Computed values

Si(110), with one H on each top Si atom, etch step (*Si)(*SiH)2SiH + CF2(g) → (*Si)(*SiH)SiH-CF2-*SiH (CF2 inserting into the Si-Si chain bond), 1.25 nm² cell by transition-state theory on HSE06-D3(BJ)//r2SCAN+rVV10 (remark: r2SCAN+rVV10 missed its lab check on barriers) → log10 reaction rate (s⁻¹ per free site, from gas, 1 Torr, 25 °C) -6.6, log10 reaction rate (s⁻¹ per free site, from gas, 1 Torr, 250 °C) -3.3, log10 reaction rate (s⁻¹ per free site, from gas, 1 Torr, 600 °C) -1.3, log₁₀[k(25 °C)/s⁻¹] for reaction from the adsorbed complex 1.9
α-quartz SiO2(0001) with 9.7 geminal silanols per nm², etch step (*O)2SiF(OH) + HF(g) → (*O)SiF2(OH) + *OH (HF breaking the Si-O back bond), 1.44 nm² cell by transition-state theory on r2SCAN+rVV10 (remark: this method missed its lab check on barriers) → log10 of the rate per empty site in s⁻¹ for gas-phase reactant at 1 Torr crossing the barrier at 25 °C -15.5, log10 of the rate per empty site in s⁻¹ for gas-phase reactant at 1 Torr crossing the barrier at 250 °C -7.8, log10 of the rate per empty site in s⁻¹ for gas-phase reactant at 1 Torr crossing the barrier at 600 °C -3.6, log10 of the rate coefficient in s⁻¹ for crossing the activation barrier from the adsorbed state, 25 °C -14.3, log10 of the rate coefficient in s⁻¹ for crossing the activation barrier from the adsorbed state, 250 °C -2.8, log10 of the rate coefficient in s⁻¹ for crossing the activation barrier from the adsorbed state, 600 °C 3.3